Calculated properties

monoclinic La4BiAsSe2 (space group P2/m); r2SCAN meta-GGA; density of states within about 0.4 eV of the Fermi level 0.435 states/eV per atom
orthorhombic Ta2NbWS8 (space group Pmm2), As dopant on a S site (AsS) (site 4 of 4), 1 in every 32 substituted; HSE06+D3(BJ); density of states within about 0.4 eV of the Fermi level 0.386 states/eV per atom
hexagonal MgYZn4 (space group P6/mmm), Sn dopant on a Mg site (SnMg), 1 in every 6 substituted; vdW-DF; density of states within about 0.4 eV of the Fermi level 0.442 states/eV per atom
monoclinic Sc4BiAsSe2 (space group P2/m); r2SCAN+SOC; density of states within about 0.4 eV of the Fermi level 0.451 states/eV per atom